Computed values

Within PET-OMat-S (machine-learned potential), Sn₃Pb₄Se₂Te₅ (R3m) (-2.25% biaxial strain parallel to (0001)) is found to have a strain energy Es of 5.486 meV atom⁻¹ and an average of the two in-plane principal stresses (tension taken as positive) of -1.110 GPa.
Within r²SCAN+D3(BJ), In₂PtGeO₆ (R3) (+1.2% strain applied along the [0001] axis) is found to have a strain energy Es of 0.636 meV atom⁻¹ and a uniaxial stress (tension positive) of 1.432 GPa.
Ga7N3As3Sb (Imm2) (+2% uniaxial strain along [100], other dimensions held) was studied in GGA-PBEsol, where its strain energy Es equals 2.803 meV atom⁻¹ and its uniaxial stress (tension positive) equals 2.420 GPa.
Within MACE-MPA-0 (machine-learned potential), TaNO (C2/m) (+1.6% biaxial strain in the (100) plane, other dimensions held) is found to have a strain energy Es of 10.08 meV atom⁻¹ and an average of the two in-plane principal stresses (tension taken as positive) of 7.077 GPa.
Within PET-OMat-S (machine-learned potential), tetragonal pentamolybdenum trisilicide (-0.75% strain applied along the [110] axis) is found to have a strain energy Es of 0.914 meV atom⁻¹ and a uniaxial stress (tension positive) of -2.686 GPa.
InRuMg (Amm2) (-2.4% biaxial strain parallel to (001)) was studied in r²SCAN, where its strain energy Es equals 14.95 meV atom⁻¹ and its average of the two in-plane principal stresses (tension taken as positive) equals -6.079 GPa.
Within r²SCAN, Sn₈AuNi (C222) ((001) in-plane biaxial strain of -3%, no out-of-plane cell relaxation) (remark: doubtful) is found to have a strain energy Es of 23.97 meV atom⁻¹.
NiFe₇ (Pmmm) (-2.25% biaxial strain parallel to (001)) was studied in EAM (force field), where its strain energy Es equals 15.03 meV atom⁻¹ and its average of the two in-plane principal stresses (tension taken as positive) equals -9.693 GPa.
Within CHGNet 0.3.0+D3(BJ) (machine-learned potential), In₂KCsF₆ (R3) (+2.4% biaxial strain parallel to (10-10)) is found to have a strain energy Es of -1.987 meV atom⁻¹ and an average of the two in-plane principal stresses (tension taken as positive) of 0.363 GPa.
Within MACE-MPA-0 (machine-learned potential), C49 zirconium disilicide (+0.75% strain applied along the [100] axis) is found to have a strain energy Es of 0.702 meV atom⁻¹ and a uniaxial stress (tension positive) of 1.777 GPa.
Co₄MnTe₆ (R-3) ((0001) in-plane biaxial strain of -3%, no out-of-plane cell relaxation) was studied in r²SCAN (remark: not the ground state; doubtful), where its strain energy Es equals 19.62 meV atom⁻¹ and its average of the two in-plane principal stresses (tension taken as positive) equals -5.687 GPa.
SrNa₂Se₂ (P-3m1) (+1% biaxial strain parallel to (11-20)) was studied in MACE-MPA-0+D3(BJ) (machine-learned potential), where its strain energy Es equals 1.104 meV atom⁻¹ and its average of the two in-plane principal stresses (tension taken as positive) equals 0.644 GPa.
InPdF₆ (P-1) (+2.4% [100] uniaxial strain, lateral dimensions fixed) was studied in GGA-PBEsol, where its strain energy Es equals 0.083 meV atom⁻¹ and its uniaxial stress (tension positive) equals 0.774 GPa.
Cu₂AgRu (P2/m) (+1.2% biaxial strain parallel to (001)) was studied in PET-OMat-S (machine-learned potential), where its strain energy Es equals 3.897 meV atom⁻¹ and its average of the two in-plane principal stresses (tension taken as positive) equals 3.615 GPa.
Within SevenNet-0 (machine-learned potential), Sn₃Au₃AgIn₂ (P3m1) (+2.25% [11-20]/[0001] shear strain) is found to have a strain energy Es of 0.181 meV atom⁻¹ and a shear stress of 0.107 GPa.
MnBa₂P₂O₈ (C2/m) (+1.6% biaxial strain parallel to (001)) was studied in CHGNet 0.3.0 (machine-learned potential), where its strain energy Es equals 2.759 meV atom⁻¹ and its average of the two in-plane principal stresses (tension taken as positive) equals 1.601 GPa.